DFT results

Calculations on PtO₂ in No. 186 with r2SCAN with spin–orbit coupling yield a VB spin splitting of 34 meV and a conduction band spin-splitting energy of 3 meV.

With r2SCAN with spin–orbit coupling, we obtain for Rb3Ca2Cl2F5 in I4/mmm a VB spin splitting of 0.00 meV, a spin-splitting parameter α of the valence band of 0.00 eV Å, a conduction band spin-splitting energy of 0.00 meV and a spin-splitting coefficient α_CB of 0.00 eV Å.

With r2SCAN with spin–orbit coupling, we obtain for TaK₂F₇ in No. 62 a VB spin splitting of 0.00 meV, a spin-splitting parameter α of the valence band of 0.00 eV Å, a conduction band spin-splitting energy of 0.00 meV and a spin-splitting coefficient α_CB of 0.00 eV Å.

With r2SCAN with spin–orbit coupling, we obtain for InBa₁₁Sb₉ in No. 45 a VB spin splitting of 0.00 meV, a spin-splitting parameter α of the valence band of 0.14 eV Å, a conduction band spin-splitting energy of 14 meV and a spin-splitting coefficient α_CB of 0.09 eV Å.

With r2SCAN with spin–orbit coupling, we obtain for C₁₂H₁₉BO₃ in No. 2 a VB spin splitting of 0.00 meV, a spin-splitting parameter α of the valence band of 0.00 eV Å, a conduction band spin-splitting energy of 0.00 meV and a spin-splitting coefficient α_CB of 0.00 eV Å.

With r2SCAN with spin–orbit coupling, we obtain for B₃S₃Br₃ in No. 14 a VB spin splitting of 0.00 meV, a spin-splitting parameter α of the valence band of 0.00 eV Å, a conduction band spin-splitting energy of 0.00 meV and a spin-splitting coefficient α_CB of 0.00 eV Å.

Calculations on 6H-MgRbF₃ with r2SCAN with spin–orbit coupling yield a VB spin splitting of 0.00 meV, a spin-splitting parameter α of the valence band of 0.00 eV Å, a conduction band spin-splitting energy of 0.00 meV and a spin-splitting coefficient α_CB of 0.00 eV Å.

With r2SCAN with spin–orbit coupling, we obtain for C₁₄H₁₂O₈S in No. 2 a VB spin splitting of 0.00 meV, a spin-splitting parameter α of the valence band of 0.00 eV Å, a conduction band spin-splitting energy of 0.00 meV and a spin-splitting coefficient α_CB of 0.00 eV Å.

Calculations on LaAcMgO4 in Cmcm with r2SCAN with spin–orbit coupling yield a VB spin splitting of 0.00 meV, a spin-splitting parameter α of the valence band of 0.00 eV Å, a conduction band spin-splitting energy of 0.00 meV and a spin-splitting coefficient α_CB of 0.00 eV Å.

With r2SCAN with spin–orbit coupling, we obtain for ScGeF₇ in No. 11 a VB spin splitting of 0.00 meV, a spin-splitting parameter α of the valence band of 0.00 eV Å, a conduction band spin-splitting energy of 0.00 meV and a spin-splitting coefficient α_CB of 0.00 eV Å.

Calculations on CrCu₂Se₄ in No. 111 with r2SCAN with spin–orbit coupling yield a VB spin splitting of 0.00 meV and a conduction band spin-splitting energy of 0.00 meV.

Calculations on C24H36N2O6S2 in P-1 with r2SCAN with spin–orbit coupling yield a VB spin splitting of 0.00 meV, a spin-splitting parameter α of the valence band of 0.00 eV Å, a conduction band spin-splitting energy of 0.00 meV and a spin-splitting coefficient α_CB of 0.00 eV Å.

With r2SCAN with spin–orbit coupling, we obtain for ZrAuRbS₃ in No. 11 a VB spin splitting of 0.00 meV, a spin-splitting parameter α of the valence band of 0.00 eV Å, a conduction band spin-splitting energy of 0.00 meV and a spin-splitting coefficient α_CB of 0.00 eV Å.

With r2SCAN with spin–orbit coupling, we obtain for C₁₂H₁₉Cl₃O₃Si₂ in No. 2 a VB spin splitting of 0.00 meV, a spin-splitting parameter α of the valence band of 0.00 eV Å, a conduction band spin-splitting energy of 0.00 meV and a spin-splitting coefficient α_CB of 0.00 eV Å.

Calculations on AlAsS4 in I-4 with r2SCAN with spin–orbit coupling yield a VB spin splitting of 13 meV and a conduction band spin-splitting energy of 0.00 meV.

Calculations on Ba₂OSe in No. 122 with r2SCAN with spin–orbit coupling yield a VB spin splitting of 100 meV, a spin-splitting parameter α of the valence band of 0.42 eV Å and a conduction band spin-splitting energy of 0.00 meV.

With r2SCAN with spin–orbit coupling, we obtain for TlKB₂Br₈ in No. 148 a VB spin splitting of 0.00 meV, a spin-splitting parameter α of the valence band of 0.00 eV Å, a conduction band spin-splitting energy of 0.00 meV and a spin-splitting coefficient α_CB of 0.00 eV Å.

Calculations on PtBiAgS₃ in No. 19 with r2SCAN with spin–orbit coupling yield a VB spin splitting of 55 meV, a conduction band spin-splitting energy of 110 meV and a spin-splitting coefficient α_CB of 1.2 eV Å.

With r2SCAN with spin–orbit coupling, we obtain for GaLiRb₂Cl₆ in No. 164 a VB spin splitting of 0.00 meV, a spin-splitting parameter α of the valence band of 0.00 eV Å, a conduction band spin-splitting energy of 0.00 meV and a spin-splitting coefficient α_CB of 0.00 eV Å.

With r2SCAN with spin–orbit coupling, we obtain for TlK₂I₃ in No. 71 a VB spin splitting of 0.00 meV, a spin-splitting parameter α of the valence band of 0.00 eV Å, a conduction band spin-splitting energy of 0.00 meV and a spin-splitting coefficient α_CB of 0.00 eV Å.

Calculations on Tl3In3SnBr8 in R-3m with r2SCAN with spin–orbit coupling yield a VB spin splitting of 0.00 meV, a spin-splitting parameter α of the valence band of 0.00 eV Å, a conduction band spin-splitting energy of 0.00 meV and a spin-splitting coefficient α_CB of 0.00 eV Å.

Calculations on C6H5ClN2O2 in P-1 with r2SCAN with spin–orbit coupling yield a VB spin splitting of 0.00 meV, a spin-splitting parameter α of the valence band of 0.00 eV Å, a conduction band spin-splitting energy of 0.00 meV and a spin-splitting coefficient α_CB of 0.00 eV Å.

With r2SCAN with spin–orbit coupling, we obtain for ZnK₂GeO₄ in No. 29 a VB spin splitting of 0.00 meV and a conduction band spin-splitting energy of 0.00 meV.

Calculations on RbCs₄I₅ in No. 71 with r2SCAN with spin–orbit coupling yield a VB spin splitting of 0.00 meV, a spin-splitting parameter α of the valence band of 0.00 eV Å, a conduction band spin-splitting energy of 0.00 meV and a spin-splitting coefficient α_CB of 0.00 eV Å.